DFT results

reaction iPr-amd* → CH3CH(CH3)NC(CH3)NC(CH3)CH3* + H* on Cu(111), iPr-amd: N,N'-diisopropylacetamidinate | RPBE//rev-vdW-DF2 | activation energy from the adsorbed reactant: 1.20 eV
the reaction CH3CCH2* → CH2CCH2* + H* on Si-terminated tetragonal WSi2(112) | optB88-vdW//rev-vdW-DF2 (remark: the same calculation in rev-vdW-DF2 missed its lab check) | activation energy from the adsorbed reactant: 1.26 eV
Al(C2H5)F* → AlF* + C2H5* on Al-terminated RuAl(100) | RPBE//rev-vdW-DF2 | activation energy from the adsorbed reactant: 0.70 eV
RhH(PF3)3(ads) → Rh(PF3)3(ads) + H(ads) on the Rh(111) surface | RPBE//rev-vdW-DF2 | activation energy from the adsorbed reactant: 0.00 eV
the reaction Al(CH3CH(CH2)CH3)2(EtCp)* → Al(CH3CH(CH2)CH3)2* + (EtCp)* on Al/Co-terminated CoAl(110) | RPBE//rev-vdW-DF2 (remark: the program warned about an electronic state) | activation energy from the adsorbed reactant: 0.18 eV
scission of surface-bound CH2N(CH2)NH2 into surface-bound CH2NCH2 and NH2 on Ir(111) | RPBE//rev-vdW-DF2 | activation energy from the adsorbed reactant: 1.13 eV
H-elimination step cyclo[CH2CH2CH2CH2CH2]* → cyclo[CH2CH2CH2CH2CH]* + H* on an Mo(110) slab | RPBE//rev-vdW-DF2 (remark: the reactant is unbound in this method, so this means little) | activation energy from the adsorbed reactant: 0.93 eV
CNH* → CN* + H* on Al/Rh-terminated RhAl(110) | optB88-vdW//rev-vdW-DF2 (remark: the same calculation in rev-vdW-DF2 missed its lab check) | activation energy from the adsorbed reactant: 0.98 eV
reaction Ti(CH3CH(CH2)CH3)CpCl2* → Ti(CH3C(CH2)CH3)CpCl2* + H* on Al-terminated Al3Ti(110) | optB88-vdW//rev-vdW-DF2 (remark: the same calculation in rev-vdW-DF2 missed its lab check; the barrier may be too low, as DFT didn't follow the whole path) | activation energy from the adsorbed reactant: 0.66 eV
SiFI3* → SiFI2* + I* on the Si-terminated C54-TiSi2(111) surface | r2SCAN+rVV10//rev-vdW-DF2 (remark: the same calculation in rev-vdW-DF2 missed its lab check) | activation energy from the adsorbed reactant: 0.20 eV | transition-state energy referenced to the vapor-phase reactant: -0.43 eV
reaction Me-amd* → CH3CNCH3* + CH3N* on Ni/Si-terminated NiSi(111), Me-amd: N,N'-dimethylacetamidinate | RPBE//rev-vdW-DF2 | activation energy from the adsorbed reactant: 0.65 eV
CHCHCHC* → CCHCHC* + H* on Al/Ni-terminated NiAl(110) | optB88-vdW//rev-vdW-DF2 (remark: the same calculation in rev-vdW-DF2 missed its lab check) | activation energy from the adsorbed reactant: 0.86 eV